{"formula": "amorphous InGaZnO4 of low density (5.24 g/cm³)", "case": "In atom (with a share of the trapped electrons; neighbours O at 2.11, 2.12 and 2.18 Å; nearest metal In at 2.67 Å; 2.66 Å from the defect) at interstitial H (charge -1; as a hydroxyl; nearest metals Ga at 2.6 Å, In at 2.7 Å, In at 2.7 Å, In at 2.9 Å and Zn at 3.0 Å)", "xc": "LAK on r²SCAN geometries", "remark": "such values missed their lab check, which had only other elements; a learned potential made the glass; metals trap two of the electrons, and in HSE06 such forms are almost never as stable as charge +1; includes a lasting rearrangement of the glass", "¹¹⁵In C_Q [MHz]": -384, "EFG asymmetry parameter η": 0.60}
{"formula": "amorphous In2O3", "case": "In atom (bonded to 6 O at 2.04 to 2.39 Å), defect-free, quenched sample 1", "xc": "LAK on r²SCAN geometries", "remark": "such values missed their lab check, which had only other elements; a learned potential made the glass; the sign means little, as η is near 1", "¹¹⁵In C_Q [MHz]": 268}
{"formula": "amorphous In-Ga-Zn oxide (In:Ga:Zn = 1:2:1)", "case": "In atom (bonded to 6 O; 3.54 Å from the defect) at interstitial H (charge +1; as a hydroxyl; nearest metals Ga at 2.5 Å, Ga at 2.5 Å, In at 2.6 Å, Ga at 2.9 Å and Ga at 3.3 Å)", "xc": "HSE06 on r²SCAN geometries", "remark": "such values missed their lab check, which had only other elements; a learned potential made the glass", "¹¹⁵In C_Q [MHz]": 197}
{"formula": "In-Ga-Zn oxide (amorphous, 10:1:1 metal atomic ratio)", "case": "In atom (bonded to 6 O; to 5 O without the defect; 3.64 Å from the defect) at an O vacancy holding two H (charge 0; as two H on metals; the missing O was bonded to 3 In and 1 Zn; nearest metals In at 2.1 Å, In at 2.2 Å, Zn at 2.3 Å, In at 3.1 Å and In at 3.2 Å)", "xc": "r2SCAN meta-GGA", "remark": "such values missed their lab check, which had only other elements; a learned potential made the glass", "¹¹⁵In C_Q [MHz]": 249, "EFG asymmetry parameter η": 0.33}
{"formula": "In-Ga-Zn oxide (amorphous, 2:1:1 metal atomic ratio)", "case": "In atom (with a share of the trapped electrons; neighbours O at 2.14, 2.16 and 2.22 Å; nearest metal In at 2.72 Å; 3.39 Å from the defect) at interstitial H (charge -1; as a hydroxyl; nearest metals Zn at 2.5 Å, Zn at 2.6 Å, Ga at 2.7 Å, In at 2.8 Å and Ga at 3.0 Å)", "xc": "r2SCAN meta-GGA", "remark": "such values missed their lab check, which had only other elements; a learned potential made the glass; the structure isn't a minimum in HSE06; metals trap two of the electrons, and in HSE06 such forms are almost never as stable as charge +1; includes a lasting rearrangement of the glass", "¹¹⁵In C_Q [MHz]": -314, "EFG asymmetry parameter η": 0.57}
{"formula": "indium gallium oxide (amorphous, 3 In per 1 Ga)", "case": "In atom (bonded to 5 O; 3.50 Å from the defect) at an O vacancy holding one H (charge +1; as H on metal; the missing O was bonded to 1 In and 2 Ga; nearest metals Ga at 2.1 Å, In at 2.3 Å, Ga at 2.7 Å, Ga at 3.3 Å and In at 3.5 Å)", "xc": "HSE06 on r²SCAN geometries", "remark": "such values missed their lab check, which had only other elements; a learned potential made the glass", "¹¹⁵In C_Q [MHz]": -206}
{"formula": "In-Ga-Zn oxide (amorphous, 2:2:1 metal atomic ratio)", "case": "In atom (bonded to 5 O at 2.05 to 2.37 Å), defect-free, quenched sample 2", "xc": "r²SCAN with semicore states", "remark": "such values missed their lab check, which had only other elements; a learned potential made the glass", "¹¹⁵In C_Q [MHz]": 310}
{"formula": "In-Ga-Zn oxide (amorphous, 3:1:2 metal atomic ratio)", "case": "In atom (bonded to 6 O at 2.07 to 2.36 Å), defect-free, quenched sample 4", "xc": "r²SCAN with semicore states", "remark": "such values missed their lab check, which had only other elements; a learned potential made the glass", "¹¹⁵In C_Q [MHz]": -229}